Computed values

## amorphous In-Ga-Zn oxide (In:Ga:Zn = 1:3:2), Ga atom (bonded to 4 O; 2.80 Å from the defect) at interstitial H (charge -1; as H on metal; nearest metals Zn at 1.8 Å, In at 2.0 Å, Zn at 2.6 Å, Ga at 2.8 Å and Ga at 2.9 Å)
r²SCAN results
remark: such values missed their lab check; a learned potential made the glass; usually not the lowest form at this charge
⁷¹Ga quadrupolar coupling constant C_Q: 5.9 MHz
η (EFG): 0.59

## amorphous In-Ga-O with In:Ga = 1:2, Ga atom (bonded to 4 O; 3.80 Å from the defect) at interstitial H (charge +1; as a hydroxyl; nearest metals Ga at 2.5 Å, Ga at 2.7 Å, Ga at 2.7 Å, In at 2.7 Å and Ga at 3.3 Å)
r²SCAN results
remark: such values missed their lab check; a learned potential made the glass
⁷¹Ga quadrupolar coupling constant C_Q: 10.3 MHz
η (EFG): 0.75

## amorphous 1:2:1 indium-gallium-zinc oxide, Ga atom (bonded to 4 O; 2.40 Å from the defect) at an O vacancy holding two H (charge +2; as one H on metal and a hydroxyl; the missing O was bonded to 1 In, 1 Ga and 1 Zn; nearest metals Zn at 1.9 Å, Ga at 2.1 Å, In at 2.9 Å, Ga at 3.3 Å and Ga at 3.3 Å)
HSE06 on r2SCAN geometries results
remark: such values missed their lab check; a learned potential made the glass
⁷¹Ga quadrupolar coupling constant C_Q: 29.9 MHz

## amorphous In-Ga-Zn oxide (In:Ga:Zn = 2:3:1), Ga atom (bonded to 4 O; 3.65 Å from the defect) at an O vacancy (charge +2; the missing O was bonded to 3 In and 1 Ga; nearest metals In at 2.4 Å, In at 2.4 Å, In at 2.5 Å, Ga at 2.6 Å and Ga at 2.6 Å)
HSE06 on r2SCAN geometries results
remark: such values missed their lab check; a learned potential made the glass; includes a lasting rearrangement of the glass
⁷¹Ga quadrupolar coupling constant C_Q: 18.9 MHz

## amorphous In-Ga-O with In:Ga = 1:5, Ga atom (neighbours O at 1.87, 1.90, 2.00 and 2.12 Å; H at 1.57 Å; nearest metal Ga at 3.00 Å; 1.57 Å from the defect) at interstitial H (charge -1; as H on metal; nearest metals Ga at 1.6 Å, Ga at 2.3 Å, Ga at 2.4 Å, Ga at 2.8 Å and Ga at 3.0 Å)
r²SCAN results
remark: such values missed their lab check; a learned potential made the glass; usually not the lowest form at this charge
⁷¹Ga quadrupolar coupling constant C_Q: -27.4 MHz
η (EFG): 0.38

## amorphous In-Ga-O with In:Ga = 1:1, Ga atom (bonded to 4 O at 1.79 to 1.89 Å), pristine structure from quench run 8
r²SCAN results
remark: such values missed their lab check; a learned potential made the glass
⁷¹Ga quadrupolar coupling constant C_Q: -17.7 MHz
η (EFG): 0.82

## amorphous Ga-Zn oxide (Ga:Zn = 5:1), Ga atom (bonded to 4 O at 1.83 to 1.87 Å) (the 2nd highest in coupling of 3 such), defect-free, quenched sample 7
r²SCAN results
remark: such values missed their lab check; a learned potential made the glass
⁷¹Ga quadrupolar coupling constant C_Q: -8.7 MHz
η (EFG): 0.29

## amorphous Ga-Zn-O with Ga:Zn = 2:1, Ga atom (bonded to 5 O; 3.17 Å from the defect) at interstitial H (charge -1; as H on metal; nearest metals Ga at 1.5 Å, Zn at 2.2 Å, Ga at 2.7 Å, Ga at 3.2 Å and Zn at 3.7 Å)
LAK on r2SCAN geometries results
remark: such values missed their lab check; a learned potential made the glass; usually not the lowest form at this charge
⁷¹Ga quadrupolar coupling constant C_Q: -14.6 MHz

## amorphous 1:4:1 indium-gallium-zinc oxide, Ga atom (bonded to 5 O; 2.80 Å from the defect) at interstitial H (charge +1; as a hydroxyl; nearest metals Ga at 2.5 Å, Ga at 2.5 Å, Ga at 2.8 Å, Ga at 2.8 Å and In at 3.0 Å)
r²SCAN results
remark: such values missed their lab check; a learned potential made the glass
⁷¹Ga quadrupolar coupling constant C_Q: -9.4 MHz
η (EFG): 0.57

## Ga2O3 (amorphous), Ga atom (bonded to 4 O; 3.20 Å from the defect) at an O vacancy holding one H (charge -1; as H on metal; the missing O was bonded to 3 Ga; nearest metals Ga at 1.4 Å, Ga at 1.7 Å, Ga at 2.1 Å, Ga at 3.1 Å and Ga at 3.5 Å)
r²SCAN results
remark: such values missed their lab check; a learned potential made the glass; metals trap two of the electrons
⁷¹Ga quadrupolar coupling constant C_Q: -19.0 MHz
η (EFG): 0.66

## amorphous Ga-Zn oxide (Ga:Zn = 1:1), Ga atom (bonded to 4 O; 3.04 Å from the defect) at interstitial H (charge -1; as a hydroxyl; nearest metals Ga at 2.3 Å, Zn at 2.4 Å, Zn at 2.6 Å, Zn at 2.7 Å and Zn at 2.9 Å)
r²SCAN results
remark: such values missed their lab check; a learned potential made the glass; metals trap two of the electrons
⁷¹Ga quadrupolar coupling constant C_Q: 20.0 MHz
η (EFG): 0.38

## amorphous 1:1:4 indium-gallium-zinc oxide, Ga atom (bonded to 4 O at 1.80 to 1.84 Å), pristine structure from quench run 5
HSE06 on r2SCAN geometries results
remark: such values missed their lab check; a learned potential made the glass
⁷¹Ga quadrupolar coupling constant C_Q: -12.4 MHz

## amorphous In-Ga-Zn oxide (In:Ga:Zn = 1:3:6), Ga atom (bonded to 4 O; 2.44 Å from the defect) at interstitial H (charge +1; as a hydroxyl; nearest metals Ga at 2.4 Å, Ga at 2.5 Å, Zn at 2.8 Å, In at 3.4 Å and Zn at 3.5 Å)
HSE06 on r2SCAN geometries results
remark: such values missed their lab check; a learned potential made the glass
⁷¹Ga quadrupolar coupling constant C_Q: 21.3 MHz

## low-density a-InGaZnO4 model with ρ = 5.24 g·cm⁻³, Ga atom (bonded to 4 O; 3.93 Å from the defect) at an O vacancy with one H 2.6 Å away (charge -1; as H on metal; the missing O was bonded to 2 In and 2 Zn; the metals nearest to the vacant site are In at 1.6 Å, In at 2.0 Å, Zn at 2.2 Å, Zn at 2.3 Å and Ga at 3.4 Å)
r²SCAN results
remark: such values missed their lab check; a learned potential made the glass; metals trap two of the electrons, and in HSE06 such forms are almost never as stable as charge +1
⁷¹Ga quadrupolar coupling constant C_Q: 12.4 MHz
η (EFG): 0.83

## amorphous Ga-Zn-O with Ga:Zn = 1:5, Ga atom (bonded to 4 O; 3.22 Å from the defect) at an O vacancy (charge 0; the missing O was bonded to 4 Zn; nearest metals Zn at 1.6 Å, Zn at 1.7 Å, Zn at 1.9 Å, Zn at 2.4 Å and Zn at 3.1 Å)
HSE06 on r2SCAN geometries results
remark: such values missed their lab check; a learned potential made the glass
⁷¹Ga quadrupolar coupling constant C_Q: 11.7 MHz

## amorphous 2:1:1 indium-gallium-zinc oxide, Ga atom (bonded to 4 O; to 5 O without the defect; 2.20 Å from the defect) at an O vacancy holding one H (charge +1; as H on metal; the missing O was bonded to 1 In and 2 Ga; nearest metals Ga at 1.7 Å, Ga at 2.2 Å, In at 2.3 Å, In at 3.0 Å and Zn at 3.4 Å)
r²SCAN results
remark: such values missed their lab check; a learned potential made the glass
⁷¹Ga quadrupolar coupling constant C_Q: 27.5 MHz
η (EFG): 0.35

## amorphous 3:2:1 indium-gallium-zinc oxide, Ga atom (bonded to 4 O; 3.40 Å from the defect) at interstitial H (charge -1; as H on metal; nearest metals Ga at 1.6 Å, Zn at 1.8 Å, Ga at 2.9 Å, Ga at 3.2 Å and In at 3.4 Å)
r²SCAN results
remark: such values missed their lab check; a learned potential made the glass; usually not the lowest form at this charge
⁷¹Ga quadrupolar coupling constant C_Q: 25.3 MHz
η (EFG): 0.47

## amorphous Ga-Zn-O with Ga:Zn = 1:2, Ga atom (bonded to 4 O; 2.46 Å from the defect) at interstitial H (charge -1; as H on metal; nearest metals Zn at 1.6 Å, Zn at 2.0 Å, Zn at 2.4 Å, Ga at 2.5 Å and Ga at 2.9 Å)
HSE06 on r2SCAN geometries results
remark: such values missed their lab check; a learned potential made the glass; usually not the lowest form at this charge; includes a lasting rearrangement of the glass
⁷¹Ga quadrupolar coupling constant C_Q: 23.2 MHz